Calculated properties

Q: What does r2SCAN+rVV10 give for F$\bar{4}$3m AlSb(110) with a P$\bar{4}$m2 InGaSb$_2$(112) [zincblende (110)] overlayer?
A: The work per unit area to separate the interface into two free surfaces is 1.36 J m⁻², the shortest nearest-neighbor distance across the interface is 2.65 angstrom and the interface dipole Δ is -0.0437 eV.